With r²SCAN+rVV10, we obtain for hexagonal Ge2 Pd6 Te1 in P$\bar{6}$2c a heat of formation of -0.4 eV per atom.
With r2SCAN meta-GGA, we obtain for tetragonal O8 Ti1 Zr3 in I$\bar{4}$2m a heat of formation of -3.6 eV per atom.
Calculations on monoclinic O7 P1 Ta1 Ti1 in Pc with r2SCAN meta-GGA yield a heat of formation of -2.9 eV per atom.
With r2SCAN meta-GGA, we obtain for Sc12Sb4N11 in P-3m1 a heat of formation of -1.8 eV per atom.
Calculations on cubic Co1 Fe7 N2 in Fm$\bar{3}$m with r2SCAN meta-GGA yield a heat of formation of 0.0 eV per atom.
With r2SCAN meta-GGA, we obtain for monoclinic As2 Ca1 O6 in C2/c a heat of formation of -1.9 eV per atom.
With r2SCAN meta-GGA, we obtain for Sn7Nb12O44 in P-1 a heat of formation of -2.5 eV per atom.
With r2SCAN meta-GGA, we obtain for Ti2C in R-3m a heat of formation of -0.7 eV per atom.